Computed values

Compound  Symmetry  Theory  Result
AgSbO3  Fd-3m  r2SCAN  NN Sb–O separation 1.97 Å; NN Ag–O separation 2.56 Å
rhombohedral Pd20Te7  R-3  r2SCAN  NN Pd–Te separation 2.64 Å
Tl3Ge2Br7  I4/mmm  r2SCAN+rVV10  NN Ge–Br separation 2.69 Å; NN Tl–Br separation 3.17 Å
orthorhombic BaMoO4  Pnma  r2SCAN  NN Mo–O separation 1.76 Å; NN Ba–O separation 2.65 Å
RbGd2CuS4  Cmcm  r2SCAN  NN Cu–S separation 2.33 Å; NN Gd–S separation 2.73 Å; NN Rb–S separation 3.23 Å
monoclinic AgGa(SO4)2  C2/m  r2SCAN  NN S–O separation 1.44 Å; NN Ga–O separation 1.93 Å; NN Ag–O separation 2.44 Å
orthorhombic YbFeO3  -  r2SCAN+U  NN Fe–O separation 2.00 Å; NN Yb–O separation 2.19 Å
triclinic PbCuAsO4  P-1  r2SCAN  NN As–O separation 1.68 Å; NN Cu–O separation 1.84 Å; NN Pb–O separation 2.37 Å
Y2AlVO6  P21/c  r2SCAN+U  NN Al–O separation 1.90 Å; NN V–O separation 1.99 Å; NN Y–O separation 2.25 Å
tetragonal Li2VSiO5  P4/nmm  r2SCAN+U  NN Si–O separation 1.63 Å; NN V–O separation 1.64 Å; NN Li–O separation 2.04 Å
rhombohedral Bi3ScO6  R-3  r2SCAN  NN Sc–O separation 2.12 Å; NN Bi–O separation 2.13 Å
orthorhombic K2InMoF6  Pmmn  r2SCAN+U+rVV10  NN Mo–F separation 2.02 Å; NN In–F separation 2.36 Å; NN K–F separation 2.63 Å
Bi3TaO7  P-1  r2SCAN  NN Ta–O separation 1.96 Å; NN Bi–O separation 2.14 Å
tetragonal SrCu2(BO3)2  I-42m  r2SCAN  NN B–O separation 1.36 Å; NN Cu–O separation 1.92 Å; NN Sr–O separation 2.61 Å
Cr2VS4  C2/m  r2SCAN  NN Cr–S separation 2.36 Å; NN V–S separation 2.47 Å
Sr4Al6WO16  I-43m  r2SCAN  NN Al–O separation 1.74 Å; NN W–O separation 1.77 Å; NN Sr–O separation 2.41 Å
rhombohedral Ca3CoScO6  R-3c  r2SCAN+U  NN Co–O separation 1.93 Å; NN Sc–O separation 2.11 Å; NN Ca–O separation 2.36 Å
K2Sn2Se5  C2/c  r2SCAN+rVV10  NN Sn–Se separation 2.54 Å; NN K–Se separation 3.25 Å
tetragonal TaVO4  I4_1md  r2SCAN+U  NN Ta–O separation 1.93 Å; NN V–O separation 1.98 Å
rhombohedral NaSr3Be3(BO3)3F4  R3m  r2SCAN  NN B–O separation 1.37 Å; NN Be–O separation 1.58 Å; NN Be–F separation 1.67 Å; NN Na–F separation 2.22 Å; NN Sr–F separation 2.44 Å
Pt2Se3S  P-3m1  r2SCAN+rVV10  NN Pt–S separation 2.40 Å; NN Pt–Se separation 2.50 Å
monoclinic Cd2Sn2SbAs3  C2  r2SCAN+rVV10  NN Sn–As separation 2.62 Å; NN Cd–As separation 2.64 Å; NN Sn–Sb separation 2.79 Å
monoclinic LaCuSeS  P2_1/c  r2SCAN  NN Cu–S separation 2.30 Å; NN Cu–Se separation 2.48 Å; NN La–S separation 2.89 Å
triclinic MnNbF6  P-1  r2SCAN+U  NN Nb–F separation 1.96 Å; NN Mn–F separation 2.10 Å
orthorhombic Ta2O5  Cmcm  r2SCAN  NN Ta–O separation 1.83 Å
elpasolite-type (NH4)2NaInF6  -  r2SCAN  NN N–H separation 1.02 Å; NN In–F separation 2.08 Å; NN Na–F separation 2.20 Å
orthorhombic Mg3HgSe4  Pmn2_1  r2SCAN+rVV10  NN Mg–Se separation 2.56 Å; NN Hg–Se separation 2.67 Å
monoclinic Sr2YMoO6  C2/m  r2SCAN+U  NN Mo–O separation 1.91 Å; NN Y–O separation 2.22 Å; NN Sr–O separation 2.54 Å
trigonal La3Ga5SiO14  P3  r2SCAN  NN Si–O separation 1.61 Å; NN Ga–O separation 1.81 Å; NN La–O separation 2.35 Å
tetragonal Ta5Se2  I4/mmm  r2SCAN+rVV10  NN Ta–Se separation 2.67 Å; nearest-neighbour Ta–Ta distance 2.86 Å
rhombohedral RbGdSe2  R-3m  r2SCAN+rVV10  NN Gd–Se separation 2.91 Å; NN Rb–Se separation 3.41 Å
tetragonal Cu3PS4  I-42m  r2SCAN  NN P–S separation 2.09 Å; NN Cu–S separation 2.27 Å